ordered W$_{0.75}$Mo$_{0.25}$O$_{2}$ (space group Cm, no. 8), neutral oxygen vacancy defect (v$_{\mathrm{O}}$) (site 4 of 8), 36-atom cell by AM05 -> density of states within about 0.4 eV of the Fermi level 0.292 states/eV per atom
Ta2ReS5Se (space group Cm), sheet, 1 layer by rVV10 (remark: doubtful) -> work function 5.99 eV
Cs$_{2}$SnCl$_{2}$I$_{2}$ (space group I4/mmm, no. 139) by LDA -> computed band gap 1.17 eV; vs observed: band gap 2.62 eV
Hf$_{3}$CuC (space group Cmcm, no. 63) by r2SCAN+SOC -> density of states within about 0.2 eV of the Fermi level 0.411 states/eV per atom
V$_{5}$Cr$_{4}$ (110) surface (space group I4/mmm, no. 139), 12.3 Å film by HSEsol -> work function 5.06 eV
Y$_{3}$Rh$_{2}$Sn, (101) film, about 10 Å thick (on the ordered crystal's own axes), with Ir for the outermost Rh by r²SCAN -> work function 3.32 eV
Pd2AgCuIn (space group R3m) by HSE -> computed band gap 0.00 eV
Sb2STe2 (space group Cm) by rev-vdW-DF2 -> computed gap between filled and empty levels 0.066 eV
Hf$_{3}$Mn$_{2}$Pd (space group P4/mmm, no. 123) by GGA-PBEsol -> lowest optical phonon at the zone centre (negative if imaginary) 56.86 cm⁻¹
FeIr$_{2}$ (space group P2$_{1}$/m, no. 11), neutral hydrogen interstitial defect (H$_{\mathrm{i}}$), 24-atom cell, Ir-rich by SevenNet-l3i5 (machine-learned potential) (remark: doubtful: it relaxed to a cell whose proportions differ from the given one's by over 8%) -> defect formation energy 0.44 eV
MgHgZn$_{2}$Se$_{4}$ (space group I-4, no. 82) by r²SCAN -> elastic constant C33 71.41 GPa, elastic constant C44 30.43 GPa, Poisson's ratio (Hill average) 0.332, longitudinal speed of sound in a polycrystal 3.929 km/s, transverse speed of sound in a polycrystal 1.970 km/s, elastic Debye temperature 224.5 K
CaPd4In2, (100) film, about 12 Å thick (on the ordered crystal's own axes), with Mg for the outermost Ca by HSEsol -> density of states within about 0.2 eV of the Fermi level 0.319 states/eV per atom
In$_{3}$SbSe$_{2}$ (space group I4/mmm, no. 139), neutral antimony antisite on the indium site (Sb$_{\mathrm{In}}$) (next to 1 Sb and 5 Se), 30-atom cell, from the pure elements by SOGGA (remark: doubtful: it includes the strain energy of another functional's geometry) -> defect formation energy 0.69 eV
YRh$_{2}$Sn (space group I4/mmm, no. 139) by r²SCAN -> lattice constant a 4.497 Å, lattice constant c 7.120 Å, density 9.535 g/cm³, mean distance to the nearest neighbour 2.868 Å, shortest distance between two atoms 2.868 Å
TiNb$_{2}$Ru$_{3}$ (110) surface (space group P4/mmm, no. 123), 10.7 Å film by MS0 -> density of states within about 0.2 eV of the Fermi level 0.809 states/eV per atom
SnSi$_{3}$CGe$_{3}$ (space group Pmm2, no. 25), nitrogen-for-carbon substitution (N$_{\mathrm{C}}$), 1 in 4 by GGA-PBEsol -> substitution energy -1.73 eV
LiZnBO$_{3}$ (space group P-1, no. 2), neutral lithium antisite on the zinc site (Li$_{\mathrm{Zn}}$) (3-fold site), 48-atom cell, from the pure elements by AM05 (remark: doubtful: it includes the strain energy of another functional's geometry) -> defect formation energy 0.43 eV
YAgS$_{2}$ (11-20) surface (space group P3m1, no. 156), 10.0 Å film by HSE -> electron affinity 2.48 eV
MgPd3Au3 (space group P63/m), (10-10) surface, 12.8 Å film by WC -> work function 4.69 eV
Sn2Ge2RuP4 (space group P1) by HSE -> mean distance from Sn to its 4 nearest neighbours 2.523 Å
Ba$_{2}$V$_{2}$O$_{7}$ (space group C2/m, no. 12) by r2SCAN+rVV10 -> energy of formation -3.01 eV/atom
B2 NpTe by rVV10 -> volume 28.3 Å³/atom
In$_{4}$AlAs$_{3}$Sb$_{2}$ (space group R3m, no. 160), tellurium-for-antimony substitution (Te$_{\mathrm{Sb}}$) (next to 4 In), 1 in 8 by GGA-PBEsol -> substitution energy -0.14 eV
AuAlS2 (space group P42/m), (101) surface, 16.7 Å film by PBEsol+D3(BJ) -> ionization energy 6.29 eV
CaCo2Sb2 (space group I4/mmm) by optPBE-vdW -> net moment 0.28 μB/atom
CoPtF$_{6}$ (space group P-31c, no. 163), neutral cobalt interstitial (Co$_{\mathrm{i}}$), 48-atom cell by r²SCAN -> net spin moment of the cell 19 μB, largest spin moment on one atom 2.694 μB
BaAg2VSeS3 (space group P1) by SevenNet-l3i5 (machine-learned potential) -> bulk modulus 25 GPa
ordered PtSe$_{1.6}$Te$_{0.4}$ (space group P3m1, no. 156), chlorine-for-selenium substitution (Cl$_{\mathrm{Se}}$) (site 2 of 8), 1 in 32 by r2SCAN+D3(BJ) -> lattice constant a 3.802 Å, lattice constant c 25.75 Å, mean distance from the doped site to its 3 nearest neighbours 2.593 Å, change in volume per atom 0.444 %
Co$_{2}$Ga$_{3}$ (space group P-3m1, no. 164), neutral cobalt interstitial (Co$_{\mathrm{i}}$), 30-atom cell by r2SCAN+SOC -> density of states within about 0.4 eV of the Fermi level 0.664 states/eV per atom
LiCrBr$_{4}$, neutral chromium vacancy defect (v$_{\mathrm{Cr}}$) in a sheet, 36-atom cell by r2SCAN+rVV10 -> net spin moment of the cell 12 μB, largest spin moment on one atom 2.961 μB
AuCu$_{2}$Sn$_{4}$ (space group R-3m, no. 166) by r²SCAN -> volume 21.2 Å³/atom
Ti2AlC (space group R-3m), neutral Ti-on-Al antisite, 28-atom cell, from the pure elements by HSE (remark: doubtful: it includes the strain energy of another functional's geometry) -> defect formation energy 1.33 eV